Simulation summary

BaZr2As2 [I4/mmm] was studied in PBEsol, where its average volume per atom equals 25.3 Å3/atom. Within EAM (force field), Ti2W5 [R-3m, no. 166] is found to have an average volume per atom of 16.4 Å3/atom.